Tm3B5O12 (space group Pmna), Ge atom occupying a B lattice site (Ge_B), site 4h at 0 0.46 0.85 by HSE (remark: 4f levels left out) → (-1/+1) defect level above the top of the valence band 5.13 eV, (-1/+1) defect level below the bottom of the conduction band 2.04 eV